{"formula": "fluorinated (110) face of rutile-phase SnO2 carrying 9.3 fluorine atoms per square nanometer", "case": "top Sn atom (originally bonded to 5 O and 1 F) carrying 3 tfac (the surface has 3 F fewer; tfac = trifluoroacetylacetonate), simulation cell with a 1.29 nm² cross-section parallel to the surface", "xc": "r2SCAN+rVV10", "remark": "a state may be metastable; crowded by its periodic images; sensitive to the slab's thickness", "atoms-in-molecules (AIM) Bader charge of Sn [e]": 2.65, "total ligand charge by Bader partitioning [e]": -1.84, "outward displacement of the Sn atom [angstrom]": 2.41, "shortest Sn–surface bond length [angstrom]": 2.04, "no. of Sn-surface bonds left": 1}